the reaction AlHCl* → AlCl* + H* on Al-terminated Al3Ti(110) / rev-vdW-DF2 (remark: this method missed its lab check) / activation barrier from the adsorbed reactant 0.35 eV
splitting of surface-bound SiH₂N(C(CH₃)(NCH₃))(CH₃) into surface-bound SiHN(C(CH₃)(NCH₃))(CH₃) and one hydrogen adatom on the (10-15) face of ruthenium / rev-vdW-DF2 (remark: this method missed its lab check) / activation barrier from the adsorbed reactant 0.17 eV